Calculations on 2H-MoSe2 (P63/mmc) with Cl on 2.08% of the Se sites (6.7×10²⁰ cm⁻³) (bulk layered crystal, periodic array of neutral dopants, at the undoped r2SCAN+rVV10 lattice, site symmetry 3m, no spin-orbit coupling) with HSE06 on r2SCAN+rVV10 geometries (remark: this method missed its lab check; another form is close in energy, and other methods may prefer it) yield a m_opt,∥c (undoped host, RBA, matched electron concentration) of 0.558 mₑ and a basal-plane (⊥ c) electron conductivity mass of the pristine host under equivalent rigid-band n-type doping of 0.662 mₑ.
With HSE06 on r2SCAN+rVV10 geometries, we obtain for γ-InSe (R3m) doped with As on 6.25% of the Se sites (1.1×10²¹ cm⁻³) (bulk layered crystal, periodic array of neutral dopants, site beside 3 In (in its layer's lower half, along z), at the undoped r2SCAN+rVV10 lattice, site symmetry 3m, no spin-orbit coupling) (remark: this method missed its lab check; another form is close in energy, and other methods may prefer it) a rigid-band optical effective mass of the undoped host along the c axis at the same hole density of 0.317 mₑ and a m_opt,⊥c of the pristine host under rigid-band hole doping to the same carrier concentration of 1.31 mₑ.